Formula  Space group  System  Functional  Result
ZnGa2O4 spinel  -  -  derived from HSE06, and from the study of self-trapping (r²SCAN, with the carrier's self-interaction removed), with any spin-orbit correction  theoretical band gap (including any spin-orbit correction) minus the self-trapped hole level depth 3.44 eV
SrAg9Zn2  I41/amd  (111) surface  DFT (PBEsol)  surface energy 1.04 J/m²